Calculations on the (11-20) surface plane of Bi2 Sn1 Zn1 (R3m) (slab thickness = 6.9 Å) with PBEsol yield an electron work function of 4.5 eV.
With r2SCAN+rVV10, we obtain for a neutral Zr-on-Ti antisite in ZrTi2N3 (P-3m1) (24-atom cell, from the pure elements) (remark: doubtful: it includes the strain energy of another functional's geometry) an E_form of 0.2 eV.